We ran EAM (force field) on MoPt2Ag (P4/mmm, No. 123) (remark: without LO-TO splitting) and found that its highest optical phonon frequency at Γ is 197 cm⁻¹.
When RbSc2Cl7 (Cmmm) (+1.5% biaxial strain in the (001) plane) is calculated with r2SCAN+D3(BJ) (remark: without LO-TO splitting), the highest optical phonon frequency at Γ is 289 cm⁻¹.
When Si4C3Ge (Pmm2, No. 25) (at 6 GPa) is calculated with DFT-PBEsol (remark: without LO-TO splitting), the highest optical phonon frequency at Γ is 834 cm⁻¹.
We ran DFT-r2SCAN on Pb4SSe3 (Pmmm) (remark: without LO-TO splitting) and found that its highest optical phonon frequency at Γ is 180 cm⁻¹.
When RbLiH2I4 (I222) is calculated with DFT-r2SCAN (remark: without LO-TO splitting), the highest optical phonon frequency at Γ is 772 cm⁻¹.
When ThNBr (P4/nmm, No. 129) (-1.5% biaxial strain in the (001) plane) is calculated with DFT (LDA) (remark: doubtful: it relaxed to a cell whose proportions differ from the given one's by over 8%; without LO-TO splitting), the highest optical phonon frequency at Γ is 577 cm⁻¹.
When CoNiGeSi3 (R3m) (-0.8% uniaxial strain along [0001]) is calculated with SevenNet-l3i5 (machine-learned potential) (remark: without LO-TO splitting), the highest optical phonon frequency at Γ is 369 cm⁻¹.
We ran DFT-HSE06 on Ir3Rh (Pm-3m) (remark: without LO-TO splitting) and found that its highest optical phonon frequency at Γ is 219 cm⁻¹.
When Mg6SeTe5 (R3, No. 146) (+1% biaxial strain in the (10-10) plane) is calculated with PET-OMat-S (machine-learned potential) (remark: without LO-TO splitting), the highest optical phonon frequency at Γ is 263 cm⁻¹.
We ran DFT-r2SCAN on CdMg3ZnS2Te3 (Cm, No. 8) (remark: without LO-TO splitting) and found that its highest optical phonon frequency at Γ is 346 cm⁻¹.
We ran DFT-HSE06 on Sc2Co (I4/mcm) (on the lattice of Nb2Co) (remark: without LO-TO splitting) and found that its highest optical phonon frequency at Γ is 315 cm⁻¹.
We ran DFT-r2SCAN on BaPdAs2 (Cmcm, No. 63) (on the lattice of BaPdSb2) (remark: without LO-TO splitting) and found that its highest optical phonon frequency at Γ is 159 cm⁻¹.
We ran rVV10 on Ni5BiTe2 (I4/mmm, No. 139) (remark: without LO-TO splitting) and found that its highest optical phonon frequency at Γ is 225 cm⁻¹.
When La2PtCu (Amm2) (-3.6% biaxial strain in the (100) plane) is calculated with DFT-PBEsol (remark: without LO-TO splitting), the highest optical phonon frequency at Γ is 151 cm⁻¹.
We ran HSE06+D3 on Bi2STeBr2 (P3m1, No. 156) (remark: without LO-TO splitting) and found that its highest optical phonon frequency at Γ is 244 cm⁻¹.
When SnPtS2Te2 (P3m1, No. 156) is calculated with rVV10 (remark: without LO-TO splitting), the highest optical phonon frequency at Γ is 256 cm⁻¹.